Simulation summary

compound; system; functional; remark; result
CCHCHCCCH₂CH₂CO(a) → CCH₂CH₂CO(a) + CCHCHC(a) on the ruthenium (0001) surface; -; rev-vdW-DF2; not checked against measurements; reaction energy (each species adsorbed separately) -0.65 eV
Mo (110), bare; "reaction Hf(NMe2)4 → Hf(NMe2)3* + NMe2* (Hf(NMe2)4 = tetrakis(dimethylamido)hafnium) at a full inhibitor layer of acetic acid (bound by AcOH → C2H3O* + O* + ½ H2; 3.9 per nm²), 1.54 nm² of surface per supercell"; optB88-vdW//r²SCAN+rVV10; not checked against measurements; reaction energy (from the separated reactants to the adsorbed products) -1.58 eV